Simulation summary

formula	symmetry	case	theory	result
NiAgCu3	Imm2	under biaxial strain of +1.5% in the (001) plane	MS1	DOS near EF (about ±0.2 eV) 0.447 states/eV per atom
W2CuAl5	P4/mmm	-	DFT-r2SCAN	DOS near EF (about ±0.2 eV) 0.094 states/eV per atom
Mg2ZnCu2O5	Imm2	cell parameters taken from Mg2ZnCd2O5	DFT-r2SCAN	DOS near EF (about ±0.2 eV) 0.373 states/eV per atom; spin polarization near EF -99.84 %; largest single-site spin moment (m_max) 0.630 Bohr magnetons
MgRhNi2C	P4/mmm	cell parameters taken from MgCoNi2C	OFR2	DOS near EF (about ±0.2 eV) 0.408 states/eV per atom; largest single-site spin moment (m_max) 0.001 Bohr magnetons